First-principles data

formula	symmetry	system	functional	result
L10 AuCu	-	-	r²SCAN+SOC	average DOS within approximately ±0.2 eV of the Fermi level 0.297 states/eV per atom
SnGe11Si4	P1	neutral Ge vacancy (site 11 of 11), 32-atom cell	DFT-HSE06	average DOS within approximately ±0.4 eV of the Fermi level 0.153 states/eV per atom